Computed values

Crystal & System & Method & Remark & lg(k/s⁻¹) at 200 °C & lg(k/s⁻¹) at 300 °C & lg(k/s⁻¹) at 400 °C \\
\hline
outward O diffusion at IrAl(110) (Al/Ir termination) & 2.0 O atoms/nm², from the lowest-energy site at a depth of 2.15–4.3 Å to the lowest-energy site within 2.15 Å below the surface & BEEF-vdW + harmonic transition-state theory on rescaled rev-vdW-DF2 geometries and vibrations & not checked against measurements; a whole plane shifted sideways, so it may depend on the slab's size & 7.4 & 8.4 & 9.1 \\